## Ba2Mg12In5 (R-3m)
r2SCAN results
hyperbolic bandwidth: 0.00 eV
average interband ε₂ between 800 and 2500 nm: 69

## Cu₈GaZn₂ (C2/m)
r2SCAN results
hyperbolic bandwidth: 0.00 eV
average interband ε₂ between 800 and 2500 nm: 20

## ordered Sr₀.₂Ca₀.₈Mg (P4/mmm)
r2SCAN results
hyperbolic bandwidth: 0.00 eV
average interband ε₂ between 800 and 2500 nm: 9.1

## Ca4Au3Sn (Pmm2)
r2SCAN results
hyperbolic bandwidth: 0.00 eV
average interband ε₂ between 800 and 2500 nm: 28

## AlGa₂Mg₃ (Ibam)
r2SCAN results
hyperbolic bandwidth: 0.00 eV
average interband ε₂ between 800 and 2500 nm: 31

## NiRu₂Sc₄Zn (R-3m)
r2SCAN results
hyperbolic bandwidth: 0.00 eV
average interband ε₂ between 800 and 2500 nm: 43

## NbCuAl (Amm2)
r2SCAN results
hyperbolic bandwidth: 0.00 eV
average interband ε₂ between 800 and 2500 nm: 52

## LaRh3Pt2 (P6/mmm)
r2SCAN results
hyperbolic bandwidth: 0.00 eV
average interband ε₂ between 800 and 2500 nm: 56

## La₃NiZn₃ (Imm2)
r2SCAN results
hyperbolic bandwidth: 0.00 eV
average interband ε₂ between 800 and 2500 nm: 48

## Ag₂MgSc₃ (P4/mmm)
r2SCAN results
hyperbolic bandwidth: 0.00 eV
average interband ε₂ between 800 and 2500 nm: 20

## Mg₅Sc (Cmmm)
r2SCAN results
hyperbolic bandwidth: 0.00 eV
average interband ε₂ between 800 and 2500 nm: 45

## Ca2PtSn (P21/m)
r2SCAN results
hyperbolic bandwidth: 0.00 eV
average interband ε₂ between 800 and 2500 nm: 25

## Mg₃Rh₄Ta (R-3m)
r2SCAN results
hyperbolic bandwidth: 0.00 eV
average interband ε₂ between 800 and 2500 nm: 42

## AgAl₂Au₂MgY₃ (Amm2)
r2SCAN results
hyperbolic bandwidth: 0.00 eV
average interband ε₂ between 800 and 2500 nm: 32

## Au₂Zn₅ (C2/c)
r2SCAN results
hyperbolic bandwidth: 0.00 eV
average interband ε₂ between 800 and 2500 nm: 53

## AgCuLaY (P4mm)
r2SCAN results
hyperbolic bandwidth: 0.00 eV
average interband ε₂ between 800 and 2500 nm: 33